| Crystal | Symmetry | Case | Functional | Magnetic moment per atom [μB per atom] |
|---|---|---|---|---|
| CrV₂CN₂ | Fmmm | +0.5% (001) biaxial strain | HSE06 | 0.16 |